| formula | symmetry | system | method | remark | result |
|---|---|---|---|---|---|
| rhombohedral Ru2Co5 | R-3m | - | GGA-PBEsol | - | density of states within about 0.2 eV of the Fermi level 1.238 states/eV per atom; spin polarisation near the Fermi level -38.52 %; shear modulus (Hill average) 128.3 GPa; Young's modulus (Hill average) 329.7 GPa; elastic constant C11 465.7 GPa; elastic constant C12 169.5 GPa |
| PbSnS2 | P3m1 | neutral H interstitial, 36-atom cell | rev-vdW-DF2 | - | density of states within about 0.4 eV of the Fermi level 0.179 states/eV per atom |
| monoclinic CuCo2Ge2 | P2/c | - | GGA-PBEsol | doubtful: it relaxed to a cell whose proportions differ from the given one's by over 8% | density of states within about 0.4 eV of the Fermi level 0.605 states/eV per atom; spin polarisation near the Fermi level -4.28 %; largest spin moment on one atom 0.268 μB |
| (100) monoclinic Ta6Nb5 surface | C2/m | 11.7 Å thick layer | r2SCAN meta-GGA | - | mean distance to the nearest neighbour 2.748 Å; distance between the film's outermost nuclei 10.84 Å; shortest distance between two atoms 2.616 Å |